Within DFT-r2SCAN, Si incorporated on the Al sublattice paired with a missing O atom in theta-aluminium oxide is found to have a metastable trap level E_t − E_v (2+/+) of 1.12 eV and a metastable trap level E_t − E_v (2-/3-) of 5.35 eV.
Cu2FeF6 (copper iron fluoride) in P2_1/c was studied in r2SCAN+U shifted to the HSE06 gap, where its real part of the complex refractive index at 589 nm equals 0.38.
Within DFT-r2SCAN, the La-Co-Ir-Sn compound La6CoIrSn2 in C2/m is found to have an electric field gradient V_zz at Ir of 14.6 ×10²¹ V/m² and an EFG asymmetry (Ir) of 0.03.
the V-Mn-Ir compound V4MnIr5 in P4/mmm was studied in DFT-r2SCAN, where its density of electronic states at ε_F equals 0.75 per eV per atom.
Ge on B's site in PdB2O4 in I-42d (site 8d at 1.0 0.25 0.12, in the growth that favours it most) was studied in r2SCAN with HSE06 band edges (remark: further charges may be stable), where its formation energy in the +1 charge state with the Fermi level at the valence band maximum equals 0.46 eV and its formation energy in the 0 charge state with the Fermi level at the valence band maximum equals 2.41 eV.
Ti3PoCl7 in P3m1 was studied in DFT-HSE06, where its theoretical direct gap E_g^dir equals 2.25 eV and its theoretical band gap with SOC equals 1.95 eV.
Within r2SCAN with HSE06 band edges, Co incorporated on the Hf sublattice in orthorhombic perovskite strontium hafnium oxide in Pnma (growth conditions giving the lowest defect formation energy) is found to have a formation energy in the +3 charge state with the Fermi level at the valence band maximum of -0.73 eV, a formation energy in the +2 charge state with the Fermi level at the valence band maximum of -0.73 eV, a formation energy in the +1 charge state with the Fermi level at the valence band maximum of -0.01 eV, a formation energy in the 0 charge state with the Fermi level at the valence band maximum of 1.23 eV, a formation energy in the -1 charge state with the Fermi level at the valence band maximum of 3.11 eV and a formation energy in the -2 charge state with the Fermi level at the valence band maximum of 6.16 eV.
Within r2SCAN+U, manganese(III) sulphate in R-3 (absolute temperature 600 K) is found to have a κ_lat (a axis) of 1.4 W/(m·K), a lattice thermal conductivity along the b axis of 1.4 W/(m·K) and a κ_L along c of 1.2 W/(m·K).
CuYSrTe2S in Cmcm was studied in HSE06 + spin-orbit coupling, where its a-axis Seebeck coefficient α_a (undoped, T = 900 K) equals 9 μV/K.
Within DFT-r2SCAN, the Sc-Pt-Al compound ScPt5Al2 in I4/mmm is found to have a ħω of the lowest plasmon of 21.53 eV and a spectral extent of optical hyperbolicity of 0.00 eV.
Within r2SCAN + spin-orbit coupling, Ca3LaCo8P8 in P4/mmm is found to have an orbital magnetic moment of lanthanum with spins along c of -0.006 μB and an orbital moment of La for a-axis magnetisation of 0.003 μB.
CrTl2Cl3F in Cmmm was studied in r2SCAN+U+rVV10, where its Cr spin moment magnitude (with SOC) equals 3.04 μB.
Ta incorporated on the Zn sublattice in wurtzite zinc monoxide in P6_3mc (growth conditions giving the lowest defect formation energy) was studied in r2SCAN with HSE06 band edges (remark: further charges may be stable), where its formation energy in the +3 charge state with the Fermi level at the valence band maximum equals -4.87 eV.
The 193Ir Mössbauer spectrum of CmIr2 in Fd-3m was studied in DFT-r2SCAN, where its quadrupolar splitting for Ir equals -3.56 mm/s, its electric field gradient V_zz at Ir equals -23.1 ×10²¹ V/m² and its EFG asymmetry (Ir) equals 0.00.
the Mg-Hf-Pt compound Mg4HfPt5 in P4/mmm was studied in DFT-r2SCAN, where its convex hull distance ΔE_hull equals 48 meV per atom.
the Ca-Zn-Al compound Ca8ZnAl2 in C2/m was studied in DFT-r2SCAN, where its electron occupation of the 3d subshell per zinc atom equals 10, its Zn 3d-band center vs. E_F (occupied states) equals -6.94 eV, its electron occupation of the 3p subshell per aluminum atom equals 3.8 and its Al 3p-band center vs. E_F (occupied states) equals -1.04 eV.
Within r2SCAN+rVV10, AgHgInBr4 (silver mercury indium bromide) in C2/m is found to have an EFG asymmetry (Ag) of 0.57, an electric field gradient V_zz at Hg of -11.7 ×10²¹ V/m², an EFG asymmetry (Hg) of 0.46, a magnitude of C_Q(Hg) of 109 MHz and a highest ν_NQR(Hg) of 56.5 MHz.
Within r2SCAN with HSE06 band edges, Sc incorporated on the Ca sublattice in cotunnite-type calcium difluoride is found to have a trap depth E_c − E_t (-/2-) of 0.15 eV.
Ca3YTi4O12 (calcium yttrium titanium oxide) in Pm was studied in r2SCAN+U, where its Ca RMS displacement per axis at 298 K equals 0.081 angstrom, its Y RMS displacement per axis at 298 K equals 0.070 angstrom, its Ti RMS displacement per axis at 298 K equals 0.060 angstrom and its O RMS displacement per axis at 298 K equals 0.076 angstrom.
Within DFT-r2SCAN, Au-197 Moessbauer spectrometry of Ni-Au-Sn compound NiAuSn4 in P2_1/c is found to have a quadrupolar splitting for Au of 2.46 mm/s, an electric field gradient V_zz at Au of 22.6 ×10²¹ V/m² and an EFG asymmetry (Au) of 0.39.
the Cr-Rh-Ir compound CrRh4Ir in Cmmm was studied in r2SCAN + spin-orbit coupling, where its magnetocrystalline anisotropy K equals 1.57 MJ/m³ and its magnetic anisotropy energy (MAE) equals 0.80 meV per magnetic atom.
the Mg-Au-Zn compound MgAuZn in Cmcm was studied in DFT-r2SCAN, where its spectral extent of optical hyperbolicity equals 0.00 eV.
LaPtZnAl2 in P4/nmm was studied in DFT-r2SCAN, where its electric field gradient V_zz at Pt equals 0.90 ×10²¹ V/m² and its EFG asymmetry (Pt) equals 0.00.
FePt6In in P4/mmm was studied in r2SCAN + spin-orbit coupling, where its magnetocrystalline anisotropy K equals 0.27 MJ/m³ and its magnetic anisotropy energy (MAE) equals 0.21 meV per magnetic atom.
Within r2SCAN with HSE06 band edges, Si incorporated on the vanadium sublattice in magnesium orthovanadate in R-3m (growth conditions giving the lowest defect formation energy) (remark: further charges may be stable) is found to have a defect formation enthalpy with the Fermi energy at midgap of 1.42 eV.
the Fe-Rh-Pd compound Fe3Rh2Pd3 in Pmmm was studied in r2SCAN + spin-orbit coupling, where its orbital magnetic moment of rhodium with spins along c equals 0.069 μB and its orbital moment of Rh for a-axis magnetisation equals 0.062 μB.
tetradymite-type Sb2Te2Se was studied in r2SCAN + spin-orbit coupling (remark: The undoped crystal's own electrons and holes change the coefficient by 10 μV/K or more up to 10¹⁸ per cm³ at 300 K, up to 10¹⁹ at 600 K and up to 10²⁰ at 900 K, and the second set's often at heavier doping and lower temperature too. Those values hang on the gap, and on giving electrons and holes the same relaxation time. r2SCAN usually makes a gap too narrow. HSE06 gives these bands a gap of 0.03 eV), where its S (undoped, τ ∝ 1/DOS, 300 K) equals -12 μV/K and its S (undoped, τ ∝ 1/DOS, 600 K) equals -20 μV/K.
A Ti antisite on the Ca site in CaTi2O5 (calcium titanium oxide) in Pbam was studied in DD-RSH-CAM (remark: further charges may be stable), where its trap depth E_c − E_t (2+/+) equals 1.58 eV.
PaCeN2Se in Cm was studied in DFT-r2SCAN, where its theoretical band gap equals 0.18 eV.
NiRh2Ir in C2/m was studied in r2SCAN + spin-orbit coupling, where its orbital moment μ_L of Ni for spins parallel to [−0.09 1 −0.61] equals 0.038 μB, its orbital moment μ_L of Rh for spins parallel to [−0.09 1 −0.61] equals 0.000 μB, its orbital moment μ_L of Ni for spins parallel to [−0.23 1 0.66] equals 0.035 μB and its orbital moment μ_L of Rh for spins parallel to [−0.23 1 0.66] equals 0.005 μB.
Ag5CuF8 in I-4 was studied in DFT-r2SCAN, where its Ag RMS displacement per axis at 0 K equals 0.050 angstrom, its Cu RMS displacement per axis at 0 K equals 0.049 angstrom and its F RMS displacement per axis at 0 K equals 0.074 angstrom.
Within DFT-r2SCAN, the V-Mn-Ir compound V2MnIr3 in Cmmm is found to have a magnitude of C_Q(Mn) of 2.29 MHz and a highest ν_NQR(Mn) of 0.677 MHz.